Calculated properties

Within r2SCAN+rVV10, the cesium sodium bromide CsNaBr₂ [P4/nmm] is found to have a mean atoms-in-molecules (AIM) basin volume for Cs of 42.2 Å³, a mean atoms-in-molecules (AIM) basin volume for Na of 9.3 Å³ and a mean atoms-in-molecules (AIM) basin volume for Br of 46.5 Å³.
Within r2SCAN meta-GGA, the Zr-Ti-Rh compound ZrTi₂Rh [Immm] is found to have a Zr 4d projected DOS at the Fermi level (states/eV per Zr atom) of 0.53, a Ti 3d projected DOS at the Fermi level (states/eV per Ti atom) of 0.90 and a Rh 4d projected DOS at the Fermi level (states/eV per Rh atom) of 0.37.
Ba2YMn2F11 [P32] was studied in r2SCAN+U, where its principal component of the electric field gradient at the yttrium site equals -9.32 ×10²¹ V/m² and its asymmetry parameter of the electric field gradient at Y equals 0.39.
UAs2 [P4/nmm] was studied in r2SCAN meta-GGA, where its electronic density of states at the Fermi level N(E_F) equals 0.46 per eV per atom.
Within r2SCAN meta-GGA, Ga2Sn [Fd-3m] is found to have a mean atoms-in-molecules (AIM) basin volume for Ga of 18.9 Å³ and a mean atoms-in-molecules (AIM) basin volume for Sn of 25.7 Å³.
double perovskite Sr₂DySbO₆ was studied in r2SCAN meta-GGA, where its CBM effective mass equals 0.43 mₑ.
Within r2SCAN meta-GGA, the Ta-Co-Rh-Ir compound TaCoRhIr [Pmmm] is found to have a formation energy from the elements of -0.51 eV atom⁻¹.
the barium magnesium tin selenide Ba₂MgSnSe₅ [Cmc2₁] was studied in r2SCAN+rVV10 shifted to the HSE06 gap, where its index of refraction along a at a wavelength of 589 nm equals 2.66, its refractive index along the b axis at 589 nm equals 2.61 and its index of refraction for c-polarized light (589 nm) equals 2.84.
Within r2SCAN+U, AgCoF4 [P21/c] is found to have a mean Bader effective charge Q_B of Ag of 0.90 e, a mean Bader effective charge Q_B of Co of 1.96 e and a mean Bader effective charge Q_B of F of -0.71 e.
Within r2SCAN meta-GGA, the Sc-Mn-Pd compound ScMnPd₂ [P4/mmm] is found to have an intraband plasma frequency of 4.44 eV, an rms Fermi velocity ⟨v_F²⟩^(1/2) of 4.94 ×10⁵ m/s, a product of resistivity and mean free path of 13.2 ×10⁻¹⁶ Ω m², a lowest free-carrier plasma energy of 3.79 eV, a maximum Drude plasma frequency of 5.51 eV and a ρλ product along the best axis of 9.50 ×10⁻¹⁶ Ω m².
Within r2SCAN meta-GGA, NbMnCoPt [Pmmm] is found to have a magnetic moment of 0.72 μB per atom.
the potassium sodium uranium selenide K₂NaUSe₄ [P2/m] was studied in r2SCAN+rVV10, where its largest on-site spin moment (sphere-integrated) equals 1.33 μB.
Within r2SCAN+rVV10, AgAsSe₂ [R-3] is found to have a mean Bader effective charge Q_B of Ag of 0.36 e, a mean Bader effective charge Q_B of As of 0.50 e and a mean Bader effective charge Q_B of Se of -0.43 e.
the barium manganese fluoride Ba₂Mn₂F₁₁ [P3₂] was studied in r2SCAN+U, where its Ba 5p PDOS per atom integrated over occupied states equals 6.0, its mean energy of the filled barium 5p states measured from the valence band edge equals -10.09 eV, its Mn 3d PDOS per atom integrated over occupied states equals 4.7, its mean energy of the filled manganese 3d states measured from the valence band edge equals -4.34 eV, its F 2p PDOS per atom integrated over occupied states equals 5.7 and its mean energy of the filled fluorine 2p states measured from the valence band edge equals -3.46 eV.
cubic Laves phase SrIr₂ was studied in r2SCAN meta-GGA, where its CIE L* equals 88, its CIELAB a* (+ red, − green) equals -3, its CIELAB yellow-blue coordinate b* equals 5 and its colour coordinate C* (CIELAB) equals 6.
Within r2SCAN meta-GGA, Sc4Rh3Ge [Pmmm] is found to have a reflectivity for light of wavelength 450 nm of 34 %, a reflectivity for light of wavelength 550 nm of 41 %, a reflectivity for light of wavelength 633 nm of 53 % and a reflectivity for light of wavelength 650 nm of 56 %.